diamond cubic Si [Fd-3m], interstitial Fe next to interstitial H, charge +1, spin 1, about Cs symmetry, nucleus: Si with 4 Si at 2.34 to 2.53 Å and 1 Fe at 2.35 Å, 2.35 Å from the atom with the most spin / hybrid DFT (HSE06) (remark: rough, as it's sensitive to the k-mesh; the isotropic part lacks core polarization) / smallest-magnitude principal value of the ²⁹Si hyperfine tensor 30.4 MHz / intermediate-magnitude principal value of the ²⁹Si hyperfine tensor 32.1 MHz / ²⁹Si A-tensor eigenvalue of greatest magnitude 44.1 MHz
beta-SiC, vacancy on the carbon sublattice, 3C polytype, charge +1, spin 1/2, about Cs symmetry, nucleus: Si with 4 C at 1.88 to 1.89 Å, 3.03 Å from the atom with the most spin, mean of 4 alike / hybrid DFT (HSE06) (remark: the isotropic part lacks core polarization) / smallest-magnitude principal value of the ²⁹Si hyperfine tensor -8.92 MHz / intermediate-magnitude principal value of the ²⁹Si hyperfine tensor -9.22 MHz / ²⁹Si A-tensor eigenvalue of greatest magnitude -13.1 MHz
α-quartz SiO2 [P3221], C on O's site next to Ge on Si's site, charge -1, spin 1/2, about C1 symmetry, nucleus: Si with 3 O at 1.63 to 1.65 Å and 1 C at 1.76 Å, 1.76 Å from the atom with the most spin / hybrid DFT (HSE06) (remark: the isotropic part lacks core polarization) / smallest-magnitude principal value of the ²⁹Si hyperfine tensor 39.1 MHz / intermediate-magnitude principal value of the ²⁹Si hyperfine tensor 47.5 MHz / ²⁹Si A-tensor eigenvalue of greatest magnitude 49.2 MHz
β-Si3N4 [P63/m], Ti on Si's site next to a vacancy of N, charge -3, spin 1, on the N site with 3 Si at a mean 1.74 Å, about Cs symmetry, nucleus: Si with 4 N at 1.65 to 1.76 Å, 3.31 Å from the atom with the most spin, mean of 2 alike / hybrid DFT (HSE06) (remark: the ground state is unsure; the isotropic part lacks core polarization) / smallest-magnitude principal value of the ²⁹Si hyperfine tensor -21.6 MHz / intermediate-magnitude principal value of the ²⁹Si hyperfine tensor -22.1 MHz / ²⁹Si A-tensor eigenvalue of greatest magnitude -24.9 MHz
zinc-blende Si0.5Ge0.5 [F-43m, no. 216], native silicon interstitial, an ordered alloy, charge -1, spin 1/2, about C1 symmetry, nucleus: Si with 1 Si at 2.37 Å and 3 Ge at 2.41 to 2.42 Å, 2.92 Å from the atom with the most spin / hybrid DFT (HSE06) (remark: the state is in doubt; probably depends on the cell's size; the isotropic part lacks core polarization) / smallest-magnitude principal value of the ²⁹Si hyperfine tensor -121 MHz / intermediate-magnitude principal value of the ²⁹Si hyperfine tensor -122 MHz / ²⁹Si A-tensor eigenvalue of greatest magnitude -130 MHz
Si2N2O [Cmc21], Cu on Si's site, charge -1, spin 1, about C1 symmetry, nucleus: Si with 1 O at 1.59 Å and 3 N at 1.74 Å, 3.06 Å from the atom with the most spin / hybrid DFT (HSE06) (remark: the isotropic part lacks core polarization) / smallest-magnitude principal value of the ²⁹Si hyperfine tensor -4.52 MHz / intermediate-magnitude principal value of the ²⁹Si hyperfine tensor -4.58 MHz / ²⁹Si A-tensor eigenvalue of greatest magnitude -8.14 MHz